DFT results

1. RuTiSn in P6₃mc, at the lattice parameters of CuTiSn: GGA-PBEsol density of states within about 0.2 eV of the Fermi energy 0.841 states/eV per atom
2. WCu in R-3m, -2.25% biaxial strain in the (0001) plane: GGA-PBE density of states within about 0.2 eV of the Fermi energy 0.589 states/eV per atom, average band velocity magnitude at EF 6.153 10⁵ m/s, E_strained − E_unstrained 26.83 meV atom⁻¹, mean in-plane normal stress in the tension-positive convention -13.80 GPa
3. ordered Hg₀.₅Zn₀.₅Te in P3m1: HSE03 (remark: doubtful: differences from other cells or methods may come from unequal k-meshes, smearings or other settings) theoretical VBM–CBM gap 0.67 eV
4. PtIr₂NiSi₄ in Pm: PET-OMat-S (machine-learned potential) formation energy -0.66 eV atom⁻¹